Relaxed structures from a DFT study of randomly placed F atoms on Cu sites in Cu (Fm-3m); 2.9 per 100 lattice sites

They can include metastable forms, forms that only their symmetry keeps from distorting, and reference structures, such as a clean host or a free molecule. Many lattices were held, and may come from another functional. Learned potentials proposed many of the starting structures, and made any amorphous part.

A periodic cell (202 Cu and 6 F atoms), relaxed in PBEsol with the lattice free:
208
Lattice="3.555 -8.9697 8.903 3.5534 -7.1828 -10.69 12.455 5.3907 0.0037" pbc="T T T"
Cu 5.35 -7.162 -8.871
Cu 10.658 -5.395 -8.915
Cu 7.116 -5.321 -8.856
Cu 8.893 -3.578 -8.904
Cu 12.436 -3.602 -8.905
Cu 16.05 -3.576 -8.91
Cu 14.225 -1.813 -8.906
Cu 5.348 -8.991 -7.118
Cu 8.875 -8.977 -7.126
Cu 3.56 -7.2 -7.131
Cu 7.115 -7.16 -7.074
Cu 10.654 -7.184 -7.133
Cu 5.339 -5.378 -7.119
Cu 8.888 -5.38 -7.113
Cu 12.428 -5.392 -7.124
Cu 16.042 -5.382 -7.093
Cu 7.114 -3.568 -7.099
Cu 10.672 -3.594 -7.122
Cu 14.223 -3.593 -7.132
Cu 12.452 -1.8 -7.128
Cu 14.234 0 -7.129
Cu 8.884 -10.762 -5.352
Cu 3.571 -5.395 -5.36
Cu 14.237 -1.842 -5.38
Cu 12.425 0.002 -5.364
Cu 5.345 -10.78 -5.343
Cu 7.112 -8.979 -5.347
Cu 10.67 -8.971 -5.345
Cu 5.331 -7.187 -5.341
Cu 8.892 -7.184 -5.338
Cu 12.44 -7.177 -5.349
Cu 16.008 -7.18 -5.346
Cu 7.111 -5.372 -5.321
Cu 10.661 -5.386 -5.336
Cu 14.222 -5.395 -5.344
Cu 5.325 -3.588 -5.327
Cu 8.896 -3.582 -5.333
Cu 12.45 -3.602 -5.344
Cu 16.003 -3.603 -5.337
Cu 7.111 -1.798 -5.342
Cu 10.673 -1.795 -5.333
F 14.12 -0.21 -3.837
Cu 8.888 -12.554 -3.567
Cu 7.113 -10.769 -3.562
Cu 10.663 -10.751 -3.566
Cu 14.234 -10.75 -3.562
Cu 5.339 -8.986 -3.565
Cu 8.889 -8.975 -3.557
Cu 12.448 -8.962 -3.565
Cu 16.013 -8.969 -3.561
Cu 3.57 -7.215 -3.563
Cu 7.115 -7.18 -3.56
Cu 10.664 -7.181 -3.558
Cu 14.228 -7.182 -3.56
Cu 17.792 -7.179 -3.562
Cu 5.324 -5.395 -3.562
Cu 8.887 -5.38 -3.556
Cu 12.445 -5.395 -3.555
Cu 16.01 -5.394 -3.562
Cu 3.559 -3.594 -3.559
Cu 7.109 -3.58 -3.551
Cu 10.667 -3.598 -3.554
Cu 14.223 -3.604 -3.557
Cu 12.427 -1.824 -3.552
Cu 7.106 -0.025 -3.567
Cu 10.671 0.001 -3.551
Cu 12.448 1.81 -3.555
Cu 5.316 -1.789 -3.546
Cu 8.885 -1.791 -3.544
Cu 7.106 -12.556 -1.779
Cu 10.678 -12.539 -1.784
Cu 14.232 -12.541 -1.759
Cu 5.334 -10.774 -1.784
Cu 8.891 -10.763 -1.78
Cu 12.458 -10.751 -1.784
Cu 16.012 -10.768 -1.775
Cu 7.112 -8.978 -1.782
Cu 10.67 -8.971 -1.775
Cu 14.235 -8.962 -1.776
Cu 17.793 -8.975 -1.777
Cu 5.333 -7.192 -1.786
Cu 8.89 -7.178 -1.777
Cu 12.447 -7.182 -1.774
Cu 16.016 -7.178 -1.781
Cu 3.55 -5.413 -1.804
Cu 7.118 -5.392 -1.779
Cu 10.665 -5.389 -1.775
Cu 14.231 -5.395 -1.778
Cu 1.77 -3.641 -1.819
Cu 5.338 -3.627 -1.8
Cu 8.885 -3.586 -1.768
Cu 12.453 -3.598 -1.777
Cu 16.006 -3.598 -1.782
Cu 7.085 -1.786 -1.765
Cu 10.676 -1.802 -1.78
Cu 14.233 -1.818 -1.763
Cu 5.361 0.03 -1.806
Cu 8.892 -0.007 -1.765
Cu 12.444 -0.009 -1.768
Cu 10.678 1.789 -1.765
Cu 12.474 3.577 -1.765
Cu 8.844 -14.292 -1.746
F 3.556 -1.914 -1.117
F 3.244 0.446 -0.405
Cu 7.112 -14.37 0.002
Cu 8.89 -12.538 0.01
Cu 7.106 -10.766 0.002
Cu 10.671 -10.756 0.002
Cu 14.226 -10.752 0.007
Cu 5.329 -8.978 -0.005
Cu 8.887 -8.972 -0.001
Cu 12.45 -8.967 0.008
Cu 16.01 -8.968 -0.001
Cu 3.554 -7.192 -0.005
Cu 7.107 -7.185 -0.002
Cu 10.665 -7.176 0.004
Cu 14.233 -7.176 0.004
Cu 17.791 -7.177 0
Cu 5.343 -5.402 0.002
Cu 8.881 -5.381 0.005
Cu 12.45 -5.384 -0.001
Cu 16.012 -5.387 0.001
Cu 3.558 -3.713 0.022
Cu 7.086 -3.583 0
Cu 10.669 -3.592 0
Cu 14.232 -3.601 0.012
Cu 1.788 -1.822 0.038
Cu 5.326 -1.78 0.015
Cu 8.888 -1.785 0.003
Cu 12.449 -1.8 0
Cu 0.007 -0.021 0.011
Cu 7.088 0.006 0.003
Cu 10.664 -0.005 -0.007
Cu 14.23 -0.012 -0.004
Cu 5.357 1.823 0
Cu 8.897 1.788 0.021
Cu 12.497 1.796 -0.015
Cu 10.674 3.577 0.013
F 3.563 -1.225 1.435
Cu 7.104 -12.564 1.781
Cu 5.332 -10.767 1.775
Cu 8.883 -10.765 1.785
Cu 12.455 -10.763 1.785
Cu 7.11 -8.98 1.782
Cu 10.669 -8.974 1.778
Cu 14.225 -8.972 1.783
Cu 5.331 -7.192 1.781
Cu 8.89 -7.182 1.776
Cu 12.453 -7.175 1.779
Cu 16.013 -7.18 1.786
Cu 3.558 -5.402 1.797
Cu 7.115 -5.389 1.779
Cu 10.671 -5.382 1.774
Cu 14.23 -5.386 1.783
Cu 1.797 -3.61 1.8
Cu 5.32 -3.599 1.787
Cu 8.883 -3.585 1.77
Cu 12.452 -3.594 1.784
Cu 16.012 -3.591 1.787
Cu 7.078 -1.797 1.775
Cu 10.665 -1.798 1.777
Cu 14.237 -1.809 1.787
Cu 5.315 0.036 1.787
Cu 8.869 -0.004 1.771
Cu 12.482 -0.045 1.779
F 10.953 1.63 1.927
Cu 7.107 -7.167 3.543
Cu 10.669 -7.176 3.548
Cu 8.892 -5.373 3.548
Cu 10.672 -3.576 3.549
Cu 8.884 -1.783 3.542
Cu 5.337 -12.547 3.555
Cu 7.111 -10.776 3.573
Cu 5.339 -8.982 3.568
Cu 8.892 -8.974 3.558
Cu 12.438 -8.972 3.567
Cu 3.559 -7.192 3.566
Cu 14.232 -7.178 3.568
Cu 5.331 -5.382 3.562
Cu 12.451 -5.384 3.559
Cu 16.007 -5.385 3.563
Cu 3.562 -3.588 3.559
Cu 7.106 -3.577 3.552
Cu 14.236 -3.593 3.572
Cu 12.453 -1.795 3.566
Cu 10.661 -0.023 3.582
Cu 14.24 -0.005 3.57
Cu 5.351 -10.785 5.344
Cu 7.121 -8.964 5.319
Cu 5.337 -7.176 5.338
Cu 8.887 -7.173 5.307
Cu 12.468 -7.187 5.318
Cu 3.561 -5.394 5.349
Cu 7.119 -5.355 5.326
Cu 10.664 -5.324 5.295
Cu 8.894 -3.565 5.336
Cu 12.455 -3.584 5.348
Cu 10.673 -1.787 5.343
Cu 14.235 -1.791 5.349
Cu 14.224 -5.383 5.354
Cu 16.016 -3.595 5.351
F 10.833 -6.907 6.857
Cu 7.161 -7.09 7.039
Cu 5.303 -8.991 7.07
Cu 3.56 -7.185 7.133
Cu 12.486 -5.355 7.148
Cu 8.89 -5.341 7.126
Cu 14.239 -3.583 7.133

A periodic cell (202 Cu and 6 F atoms), relaxed in PBEsol with the lattice free:
208
Lattice="3.5608 -7.1455 -10.721 -10.6977 3.5663 -7.148 7.1312 10.7121 -3.5665" pbc="T T T"
Cu -1.785 3.572 -19.661
Cu -0.011 5.356 -19.66
Cu -5.356 -1.788 -17.877
Cu -3.568 0.003 -17.878
Cu -1.78 1.791 -17.877
Cu -3.567 3.571 -17.868
Cu -0.002 3.578 -17.859
Cu 5.328 5.342 -17.854
Cu -1.785 5.355 -17.866
Cu 1.771 5.368 -17.852
Cu -0.003 7.144 -17.873
Cu -5.354 -3.573 -16.096
Cu -7.134 -1.791 -16.088
Cu -3.569 -1.789 -16.1
Cu -5.352 -0.004 -16.095
Cu -1.788 -0.001 -16.086
Cu 1.777 -0.004 -16.055
Cu -3.563 1.786 -16.092
Cu -0.002 1.792 -16.063
Cu 3.554 1.784 -16.063
Cu -1.785 3.574 -16.079
Cu 1.777 3.587 -16.056
Cu 5.334 3.564 -16.07
Cu -3.569 5.361 -16.079
Cu -0.005 5.37 -16.073
Cu 3.556 5.351 -16.067
Cu -1.79 7.147 -16.084
Cu 1.776 7.148 -16.069
Cu 0.002 8.924 -16.076
Cu -3.574 -3.582 -14.306
Cu -0.015 -3.595 -14.292
Cu -5.347 -1.786 -14.309
Cu -1.794 -1.79 -14.295
Cu 1.784 -1.803 -14.29
Cu -7.136 -0.004 -14.309
Cu -3.571 -0.007 -14.316
Cu 0.004 -0.011 -14.292
Cu 3.566 0.001 -14.283
Cu -5.35 1.779 -14.306
Cu -1.787 1.777 -14.301
Cu 1.779 1.786 -14.278
Cu 5.343 1.786 -14.287
Cu -3.569 3.578 -14.302
Cu -0.006 3.576 -14.28
Cu 3.558 3.574 -14.28
Cu 7.124 3.565 -14.293
Cu 1.767 5.347 -14.292
Cu -1.786 5.356 -14.296
Cu 5.346 5.354 -14.279
Cu -3.575 7.149 -14.296
Cu -0.014 7.149 -14.289
Cu 3.591 7.15 -14.321
Cu -1.783 8.928 -14.284
Cu 1.775 8.939 -14.296
Cu -3.584 1.817 -12.551
F 2.088 7.058 -12.6
Cu -0.016 -5.367 -12.499
Cu -1.783 -3.576 -12.507
Cu 1.78 -3.584 -12.516
Cu -3.577 -1.816 -12.528
Cu 0.002 -1.801 -12.507
Cu 3.567 -1.788 -12.503
Cu -8.91 -0.007 -12.508
Cu -5.378 -0.007 -12.535
Cu -1.748 -0.022 -12.548
Cu 1.789 -0.01 -12.509
Cu 5.346 -0.002 -12.502
Cu -7.123 1.772 -12.506
Cu -0.003 1.774 -12.506
Cu 3.566 1.787 -12.502
Cu 7.131 1.787 -12.503
Cu -1.793 3.546 -12.516
Cu -5.348 3.571 -12.507
Cu 1.773 3.571 -12.497
Cu 5.354 3.568 -12.5
Cu 8.909 3.571 -12.508
Cu 3.59 5.321 -12.494
Cu -3.566 5.362 -12.506
Cu -0.021 5.363 -12.5
Cu 7.134 5.356 -12.501
Cu -1.781 7.141 -12.532
Cu -5.342 7.155 -12.509
Cu 5.354 7.151 -12.501
Cu -3.565 8.941 -12.519
Cu -0.019 8.922 -12.5
Cu -1.792 10.711 -12.5
F -3.449 0.119 -11.063
Cu -1.786 5.317 -10.759
Cu 1.779 -5.362 -10.721
Cu 0.008 -3.58 -10.723
Cu 3.564 -3.578 -10.726
Cu -1.775 -1.801 -10.713
Cu 1.791 -1.792 -10.725
Cu 5.348 -1.785 -10.723
Cu -7.129 -0.008 -10.709
Cu 0.005 -0.014 -10.724
Cu 3.569 0.001 -10.721
Cu -8.915 1.788 -10.73
Cu -5.368 1.782 -10.708
Cu -1.767 1.78 -10.719
Cu 1.79 1.775 -10.73
Cu 5.349 1.792 -10.719
Cu -7.129 3.58 -10.722
Cu -3.568 3.553 -10.718
Cu -0.002 3.561 -10.724
Cu 3.556 3.582 -10.714
Cu 7.132 3.575 -10.72
Cu -5.331 5.382 -10.729
Cu 1.758 5.358 -10.702
Cu 5.349 5.366 -10.719
Cu 8.918 5.358 -10.717
Cu -3.551 7.147 -10.742
Cu -0.027 7.129 -10.725
Cu 3.574 7.142 -10.69
Cu 7.141 7.143 -10.714
Cu -5.342 8.932 -10.726
Cu 1.747 8.928 -10.721
Cu -3.568 10.727 -10.73
Cu -0.042 10.683 -10.725
Cu -1.782 12.495 -10.729
F -1.908 8.502 -10.228
Cu -5.35 3.57 -8.962
Cu 1.783 -3.568 -8.937
Cu -3.557 -1.751 -8.932
Cu 0.008 -1.785 -8.942
Cu 3.57 -1.783 -8.936
Cu -5.371 -0.015 -8.918
Cu -1.775 -0.006 -8.92
Cu 1.797 -0.004 -8.933
Cu 5.347 0.002 -8.936
Cu -7.134 1.779 -8.941
Cu -3.589 1.761 -8.932
Cu 0.009 1.76 -8.944
Cu 3.578 1.786 -8.939
Cu -1.786 3.528 -8.936
Cu 1.786 3.549 -8.932
Cu -8.915 3.572 -8.944
Cu 5.346 3.582 -8.937
Cu -3.592 5.319 -8.949
Cu 0.011 5.333 -8.947
Cu -7.115 5.362 -8.936
Cu 3.549 5.363 -8.933
Cu 7.132 5.361 -8.933
Cu 1.746 7.148 -8.938
Cu 5.35 7.143 -8.928
Cu -5.333 7.159 -8.943
Cu -0.041 8.922 -8.941
Cu 3.545 8.917 -8.934
Cu -3.566 8.967 -8.916
Cu 1.753 10.678 -8.923
Cu -1.789 10.751 -8.921
Cu -0.033 12.488 -8.916
F -1.917 6.729 -8.54
Cu -3.578 -0.025 -7.152
Cu 0.019 -0.027 -7.151
Cu -1.831 1.756 -7.173
Cu 1.82 1.772 -7.161
Cu -7.154 3.594 -7.169
Cu -3.555 3.567 -7.151
Cu 0.024 3.577 -7.178
Cu -5.337 5.365 -7.158
Cu 5.336 5.363 -7.156
Cu -1.779 -1.792 -7.149
Cu 1.792 -1.784 -7.143
Cu 3.573 -0.002 -7.139
Cu 5.347 1.792 -7.145
Cu 3.565 3.576 -7.144
Cu -1.754 5.258 -7.052
Cu 1.773 5.359 -7.143
Cu 3.557 7.146 -7.147
Cu 7.135 7.143 -7.144
Cu -3.587 7.174 -7.106
Cu 0.006 7.154 -7.115
Cu 1.757 8.919 -7.144
Cu 5.347 8.931 -7.148
Cu -1.782 8.972 -7.094
Cu -0.009 10.708 -7.146
Cu 3.546 10.704 -7.147
F -5.401 1.992 -6.893
F -0.126 1.923 -5.64
Cu 0.003 -1.781 -5.359
Cu -1.799 -0.024 -5.358
Cu 1.798 -0.005 -5.354
Cu 3.57 1.79 -5.352
Cu 1.805 3.579 -5.353
Cu -3.571 5.353 -5.355
Cu 3.565 5.367 -5.36
Cu 5.348 7.146 -5.36
Cu 3.559 8.928 -5.364
Cu 7.128 8.927 -5.357
Cu 5.344 10.712 -5.362
Cu -3.56 1.752 -5.345
Cu -5.351 3.605 -5.33
Cu -1.81 3.553 -5.325
Cu 0.013 5.351 -5.337
Cu 1.786 7.146 -5.35
Cu 0.002 -0.002 -3.576
Cu -1.79 1.768 -3.556
Cu 1.782 1.783 -3.574
Cu 0.007 3.566 -3.555
Cu 3.562 3.576 -3.573
Cu 1.781 5.355 -3.571
Cu 3.562 7.146 -3.568
Cu 5.34 8.936 -3.578
Cu -0.001 1.781 -1.795
Cu 1.785 3.566 -1.79
Cu 3.565 5.361 -1.79
Cu -0.005 0.003 -0.008

A periodic cell (202 Cu and 6 F atoms), relaxed in PBEsol with the lattice free:
208
Lattice="-0.0004 7.097 10.6676 0.0002 -10.6492 7.1142 14.4131 -0.0004 -0.0002" pbc="T T T"
Cu 14.395 -1.76 1.64
Cu 1.82 0.002 1.747
Cu 12.61 0.041 1.747
Cu 7.208 -1.771 1.776
Cu 10.797 -1.767 1.753
Cu 5.411 -0.015 1.771
Cu 9.023 -0.001 1.778
F 3.043 -1.759 2.395
F 12.697 -1.801 3.204
Cu 5.412 -5.299 3.548
Cu 5.413 1.75 3.548
Cu 9.009 -5.325 3.556
Cu 14.388 -3.672 3.559
Cu 10.818 -3.56 3.566
Cu 3.614 -3.518 3.562
Cu 7.215 -3.542 3.556
F 0.874 -1.791 3.574
Cu 5.447 -1.775 3.57
Cu 9.035 -1.775 3.559
Cu 3.619 -0.03 3.565
Cu 7.218 -0.008 3.552
Cu 10.817 0.007 3.564
Cu 14.39 0.104 3.568
Cu 1.83 1.758 3.559
Cu 9.012 1.774 3.556
Cu 12.602 1.78 3.564
Cu 1.817 -7.082 5.339
Cu 5.412 -7.09 5.33
Cu 9.003 -7.099 5.344
Cu 12.624 -7.107 5.328
Cu 0.009 -5.344 5.336
Cu 3.611 -5.309 5.313
Cu 7.212 -5.317 5.33
Cu 10.824 -5.33 5.336
Cu 5.408 -3.538 5.338
Cu 9.023 -3.548 5.336
Cu 7.226 -1.776 5.346
Cu 10.826 -1.78 5.344
Cu 5.41 -0.015 5.335
Cu 9.023 -0.009 5.333
Cu 0.017 1.776 5.346
Cu 3.607 1.752 5.32
Cu 7.211 1.763 5.33
Cu 10.818 1.774 5.336
Cu 1.818 3.54 5.332
Cu 5.407 3.538 5.322
Cu 9.013 3.543 5.331
Cu 1.817 -3.559 5.353
Cu 12.612 -3.57 5.356
Cu 3.618 -1.78 5.379
Cu 1.821 -0.005 5.361
Cu 12.609 0.006 5.353
Cu 14.374 -1.782 5.453
Cu 1.824 -8.877 7.112
Cu 5.414 -8.879 7.123
Cu 9.012 -8.876 7.115
Cu 12.618 -8.861 7.112
Cu 0.024 -7.106 7.117
Cu 3.61 -7.088 7.111
Cu 7.209 -7.099 7.115
Cu 10.817 -7.102 7.115
Cu 1.814 -5.334 7.116
Cu 5.417 -5.321 7.105
Cu 9.016 -5.325 7.111
Cu 12.617 -5.344 7.122
Cu 0.01 -3.57 7.126
Cu 3.606 -3.557 7.125
Cu 7.216 -3.552 7.116
Cu 10.82 -3.556 7.121
Cu 1.816 -1.778 7.129
Cu 5.422 -1.778 7.135
Cu 9.018 -1.779 7.125
Cu 12.605 -1.781 7.128
Cu 0.009 0.005 7.124
Cu 3.614 -0.004 7.121
Cu 7.215 -0.002 7.114
Cu 10.817 -0.004 7.116
Cu 1.815 1.773 7.126
Cu 5.411 1.77 7.109
Cu 9.013 1.769 7.11
Cu 12.62 1.776 7.115
Cu 0.019 3.541 7.11
Cu 3.61 3.538 7.095
Cu 7.209 3.542 7.104
Cu 10.814 3.543 7.107
Cu 0.022 -8.874 8.892
Cu 3.617 -8.89 8.895
Cu 7.215 -8.876 8.891
Cu 10.816 -8.872 8.895
Cu 1.825 -7.127 8.886
Cu 5.411 -7.101 8.895
Cu 9.016 -7.1 8.892
Cu 12.625 -7.103 8.898
Cu 3.638 -5.326 8.882
Cu 7.216 -5.326 8.894
Cu 10.817 -5.326 8.895
Cu 14.39 -5.328 8.876
Cu 5.411 -3.552 8.898
Cu 9.019 -3.551 8.894
Cu 12.622 -3.554 8.907
Cu 1.81 -3.533 8.892
Cu 0.01 -1.773 8.907
Cu 3.609 -1.776 8.907
Cu 7.218 -1.776 8.9
Cu 10.825 -1.776 8.9
Cu 1.817 0.002 8.898
Cu 5.411 0.004 8.896
Cu 9.005 0.003 8.888
Cu 12.623 0 8.903
Cu 0.01 1.769 8.894
Cu 3.615 1.775 8.888
Cu 7.208 1.781 8.893
Cu 10.819 1.776 8.886
Cu 1.818 3.548 8.884
Cu 9.013 3.55 8.887
Cu 5.409 3.554 8.886
Cu 12.622 3.551 8.874
Cu 0.007 5.328 8.86
Cu 3.613 5.321 8.88
Cu 7.215 5.322 8.884
Cu 10.815 5.327 8.872
F 1.705 -5.373 10.383
Cu 10.783 0.007 10.635
Cu 1.812 5.326 10.617
Cu 12.604 5.336 10.623
Cu 3.626 -7.114 10.673
Cu 7.213 -7.107 10.668
Cu 10.814 -7.096 10.671
Cu 14.411 -7.123 10.682
Cu 5.407 -5.327 10.671
Cu 9.015 -5.327 10.669
Cu 12.624 -5.33 10.679
Cu 7.215 -3.552 10.668
Cu 10.82 -3.551 10.676
Cu 3.619 -3.541 10.677
Cu 14.405 -3.525 10.687
Cu 1.81 -1.775 10.683
Cu 5.426 -1.768 10.666
Cu 9.012 -1.77 10.672
Cu 12.619 -1.77 10.669
Cu 0.024 0.001 10.676
Cu 3.613 0.006 10.678
Cu 7.204 0.01 10.673
Cu 1.82 1.787 10.666
Cu 5.409 1.789 10.675
Cu 9.009 1.784 10.67
Cu 12.629 1.778 10.652
Cu 0.008 3.545 10.651
Cu 3.621 3.567 10.662
Cu 7.211 3.562 10.669
Cu 10.823 3.554 10.656
Cu 5.398 5.325 10.672
Cu 9.015 5.328 10.659
Cu 3.619 7.085 10.659
Cu 7.211 7.092 10.666
Cu 3.61 -5.333 12.443
Cu 7.214 -5.331 12.44
Cu 10.815 -5.327 12.45
Cu 1.817 -3.564 12.434
Cu 5.412 -3.554 12.441
Cu 9.006 -3.558 12.446
Cu 12.628 -3.547 12.448
Cu 3.618 -1.777 12.428
Cu 7.211 -1.778 12.446
Cu 10.789 -1.807 12.448
Cu 1.809 0 12.444
Cu 8.999 0.003 12.446
F 12.239 0.023 12.429
Cu 0.032 1.772 12.432
Cu 3.612 1.795 12.445
Cu 7.21 1.782 12.447
Cu 10.783 1.81 12.445
Cu 12.612 3.511 12.415
Cu 1.825 3.559 12.408
Cu 5.409 3.57 12.441
Cu 9.015 3.562 12.448
Cu 12.625 -7.093 12.451
Cu 0.011 -5.331 12.459
Cu 0.028 -1.77 12.452
Cu 5.408 0.001 12.45
Cu 1.814 -5.326 14.209
Cu 5.422 -5.339 14.219
Cu 9.013 -5.33 14.22
Cu 12.611 -5.332 14.224
Cu 0.006 -3.553 14.205
Cu 3.636 -3.582 14.201
Cu 7.213 -3.556 14.221
Cu 10.819 -3.545 14.218
Cu 5.417 -1.781 14.22
Cu 9.004 -1.774 14.222
Cu 12.639 -1.769 14.214
Cu 0.018 0.004 14.208
Cu 3.633 0.017 14.207
Cu 7.205 0.004 14.225
Cu 1.827 1.778 14.212
Cu 12.605 1.759 14.225
Cu 10.782 -0.008 14.259
F 2.023 -1.83 14.492
Cu 1.81 -3.564 16.003
Cu 5.412 -3.559 15.998
Cu 9.011 -3.549 15.997
Cu 12.625 -3.537 15.98
Cu 3.662 -1.769 16.03
Cu 7.209 -1.779 16.004
Cu 10.816 -1.777 15.997
Cu 14.405 -1.762 15.997
Cu 0.014 -3.529 17.754
Cu 10.82 -3.545 17.766
